Calculated properties

compound	space group	case	theory	remark	result
NbRhIrPt intermetallic	Pmmm, orthorhombic	Ir-193 Moessbauer spectrometry	r2SCAN	-	nuclear quadrupole splitting of Ir -0.64 mm/s; Ir-site V_zz -3.90 ×10²¹ V/m²; (V_xx − V_yy)/V_zz at the Ir site 0.64
potassium osmium bromide K2OsBr6	C2/m, monoclinic	-	r2SCAN+rVV10	-	Os-site V_zz 34.7 ×10²¹ V/m²; (V_xx − V_yy)/V_zz at the Os site 0.10
Ca3Ga5	Cmcm	electrons	HSE06+SOC	-	Seebeck coefficient (1e+21 cm⁻³ doping, 600 K) 15 μV/K
manganese cobalt gallium carbide MnCo2GaC	P4/mmm, tetragonal	-	r2SCAN+SOC	-	Mn orbital moment for magnetization along [4 4 −1] 0.014 μB; Co orbital moment for magnetization along [4 4 −1] 0.050 μB; Mn orbital moment for magnetization along [1 −1 0] 0.013 μB
Nb2NiSe2S4	C2/m	electrons	HSE06+SOC	-	Seebeck coefficient (1e+18 cm⁻³ doping, 300 K) -5 μV/K; Seebeck coefficient (1e+19 cm⁻³ doping, 300 K) -5 μV/K
La8RuIrPd2 intermetallic	P2/m, monoclinic	-	r2SCAN	-	magnitude of C_Q(Ir) 424 MHz; highest nuclear quadrupole resonance frequency of iridium 236 MHz
TiAuGa intermetallic	Immm, orthorhombic	Au-197 Moessbauer spectrometry	r2SCAN	-	nuclear quadrupole splitting of Au 1.73 mm/s; Au-site V_zz 15.9 ×10²¹ V/m²; (V_xx − V_yy)/V_zz at the Au site 0.41
CuScSb2S5	Cmc21, orthorhombic	substitutional Gd on the Sb site (Gd_Sb), under growth conditions most conducive to the defect, on the 4a site at (0, 0.35, 0.78)	r2SCAN+rVV10 with HSE06 band edges	-	formation energy for E_F in the middle of the band gap 0.26 eV
Zr2IrZn6 intermetallic	P-3m1, trigonal	-	r2SCAN	-	magnitude of C_Q(Ir) 65.4 MHz; highest nuclear quadrupole resonance frequency of iridium 32.7 MHz
YFeGe2O7	C2/m	-	r2SCAN+SOC	-	magnetocrystalline anisotropy constant 0.12 MJ/m³; magnetic anisotropy energy (MAE) 0.11 meV per magnetic atom
cesium thallium tantalum chloride Cs2TlTa6Cl18	R-3, rhombohedral	-	r2SCAN+rVV10	-	average volume per atom 25.9 Å^3/atom
ZrCo5P2	Immm	-	r2SCAN+SOC	-	orbital magnetic moment of zirconium with spins along the a axis -0.004 μB; Zr orbital magnetic moment (spin quantization axis along b) 0.001 μB
La6NiIr2 intermetallic	P21/c, monoclinic	Ir-193 Moessbauer spectrometry	r2SCAN	-	nuclear quadrupole splitting of Ir -3.93 mm/s; Ir-site V_zz -25.5 ×10²¹ V/m²; (V_xx − V_yy)/V_zz at the Ir site 0.12
hafnium iridium boride Hf3Ir5B2	P4/mbm, tetragonal	-	r2SCAN+SOC	The undoped crystal's own electrons and holes change the coefficient by 10 μV/K or more up to 10²¹ per cm³ at 300 K, up to 10²¹ at 600 K and up to 10²¹ at 900 K, and the second set's often at heavier doping and lower temperature too. Those values, of which some even have their sign reversed, hang on the overlap, and on giving electrons and holes the same relaxation time. r2SCAN can close a real gap. HSE06 gives these bands no gap	undoped thermopower at 300 K with ∇T along c 0 μV/K; undoped thermopower at 600 K with ∇T along c -1 μV/K
Sr2IrZn7 intermetallic	P-4m2, tetragonal	Ir-193 Moessbauer spectrometry	r2SCAN	-	nuclear quadrupole splitting of Ir -0.72 mm/s; Ir-site V_zz -4.65 ×10²¹ V/m²; (V_xx − V_yy)/V_zz at the Ir site 0.00
Y2Ge2O7	P43212, tetragonal	p-type conduction	HSE06+SOC	The holes are so heavy that they may hop rather than move in bands, which the calculation assumes	(S²σ/τ)_max at T = 900 K 8.9 ×10¹⁰ W/(m K² s)